r²SCAN predicts that LaMgPdCu in R3m has a mean Bader charge (La) of 1.42 e, a mean Bader charge (Mg) of 1.44 e, a mean Bader charge (Pd) of -1.76 e and a mean Bader charge (Cu) of -1.10 e.

r2SCAN+U gives CuNi2(PO4)2 in P-1 a mean Bader charge (Cu) of 1.29 e, a mean Bader charge (Ni) of 1.42 e, a mean Bader charge (P) of 3.87 e and a mean Bader charge (O) of -1.48 e.

r²SCAN predicts that CaCuSn in Imm2 has a mean Bader charge (Ca) of 1.37 e, a mean Bader charge (Cu) of -0.54 e and a mean Bader charge (Sn) of -0.82 e.

r²SCAN gives NbIr5Al4 in P4/mmm a mean Bader charge (Nb) of 1.31 e, a mean Bader charge (Ir) of -2.09 e and a mean Bader charge (Al) of 2.29 e.

r²SCAN gives CrMnRuSn in F-43m a mean Bader charge (Cr) of 0.48 e, a mean Bader charge (Mn) of 0.52 e, a mean Bader charge (Ru) of -0.99 e and a mean Bader charge (Sn) of -0.01 e.

r2SCAN+rVV10 gives C7H6ClFN2S in P-1 a mean Bader charge (C) of 0.28 e, a mean Bader charge (H) of 0.28 e, a mean Bader charge (N) of -1.32 e, a mean Bader charge (S) of -0.14 e, a mean Bader charge (Cl) of -0.22 e and a mean Bader charge (F) of -0.69 e.

r2SCAN+U predicts that NaYCoWO6 in P21 has a mean Bader charge (Na) of 0.89 e, a mean Bader charge (Y) of 2.26 e, a mean Bader charge (Co) of 1.44 e, a mean Bader charge (W) of 3.16 e and a mean Bader charge (O) of -1.29 e.

r2SCAN+U gives MgFeAlO4 in P4122 a mean Bader charge (Mg) of 1.75 e, a mean Bader charge (Fe) of 1.86 e, a mean Bader charge (Al) of 2.59 e and a mean Bader charge (O) of -1.55 e.

r2SCAN+rVV10 gives C12H16N2O5 in P-1 a mean Bader charge (C) of 0.50 e, a mean Bader charge (H) of 0.19 e, a mean Bader charge (O) of -1.25 e and a mean Bader charge (N) of -1.33 e.

r²SCAN predicts that Li2SnF6 (lithium hexafluorostannate) in P42/mnm has a mean Bader charge (Li) of 0.92 e, a mean Bader charge (Sn) of 2.84 e and a mean Bader charge (F) of -0.78 e.

r2SCAN+rVV10 predicts that C7H11CuI2N2 in C2/m has a mean Bader charge (N) of -1.33 e, a mean Bader charge (H) of 0.17 e, a mean Bader charge (Cu) of 0.37 e, a mean Bader charge (C) of 0.21 e and a mean Bader charge (I) of -0.54 e.

r2SCAN+rVV10 predicts that cubic perovskite rubidium germanium triiodide has a mean Bader charge (Rb) of 0.88 e, a mean Bader charge (Ge) of 0.73 e and a mean Bader charge (I) of -0.54 e.

r²SCAN predicts that Sn3B4O9 in P21/c has a mean Bader charge (Sn) of 1.43 e, a mean Bader charge (B) of 2.44 e and a mean Bader charge (O) of -1.56 e.

r²SCAN gives RuCuZnAl in Pmmm a mean Bader charge (Ru) of -1.60 e, a mean Bader charge (Cu) of -0.46 e, a mean Bader charge (Zn) of 0.22 e and a mean Bader charge (Al) of 1.84 e.

r²SCAN predicts that Y2Pt2S7 in Fd-3m has a mean Bader charge (Y) of 2.05 e, a mean Bader charge (Pt) of 0.55 e and a mean Bader charge (S) of -0.74 e.

r²SCAN predicts that Sc3RhPd2Ga3 in P-62m has a mean Bader charge (Sc) of 1.59 e, a mean Bader charge (Rh) of -1.18 e, a mean Bader charge (Pd) of -1.47 e and a mean Bader charge (Ga) of -0.22 e.

r²SCAN predicts that Y5Al in P4/mmm has a mean Bader charge (Y) of 0.43 e and a mean Bader charge (Al) of -1.76 e.

r²SCAN predicts that SrHfAs2 in R-3m has a mean Bader charge (Sr) of 1.39 e, a mean Bader charge (Hf) of 1.90 e and a mean Bader charge (As) of -1.64 e.

r²SCAN predicts that Mg4VPt15 in P4/mmm has a mean Bader charge (Mg) of 1.66 e, a mean Bader charge (V) of 1.45 e and a mean Bader charge (Pt) of -0.54 e.

r²SCAN gives Mg6AgAu in P-6m2 a mean Bader charge (Mg) of 1.34 e, a mean Bader charge (Ag) of -3.98 e and a mean Bader charge (Au) of -4.04 e.

r²SCAN gives LaRu2P in Cmcm a mean Bader charge (La) of 1.49 e, a mean Bader charge (Ru) of -0.48 e and a mean Bader charge (P) of -0.53 e.

r²SCAN gives Nb5As3 in Pnma a mean Bader charge (Nb) of 0.83 e and a mean Bader charge (As) of -1.38 e.

r²SCAN predicts that Ho2(C2O4)(HPO3)2·4H2O in P-1 has a mean Bader charge (Ho) of 2.33 e, a mean Bader charge (H) of 0.39 e, a mean Bader charge (C) of 1.76 e, a mean Bader charge (P) of 3.67 e and a mean Bader charge (O) of -1.39 e.

r²SCAN predicts that melilite-type Ba2CdGe2O7 has a mean Bader charge (Ba) of 1.66 e, a mean Bader charge (Cd) of 1.28 e, a mean Bader charge (Ge) of 2.39 e and a mean Bader charge (O) of -1.34 e.